Simulation summary

K3LiCe3S8 (R-3m); r2SCAN+rVV10 shifted to the HSE06 gap; n_∞: 2.33; ε_inf: 5.44; refractive index at 589 nm: 2.91; Δn (long-wavelength limit): 0.290; double refraction for 589 nm light: 0.767; direct absorption edge (α = 1 μm⁻¹): 2.06 eV
C₂₆H₂₆Br₂N₄O₂ (P1̄); r2SCAN+rVV10 shifted to the HSE06 gap; n_∞: 1.90; ε_inf: 3.62; refractive index at 589 nm: 1.80; Δn (long-wavelength limit): 0.677; double refraction for 589 nm light: 0.779; direct absorption edge (α = 1 μm⁻¹): 1.86 eV